NaClF2 (P63/mmc) | DFT (r2SCAN) | volume: 17 Å³/atom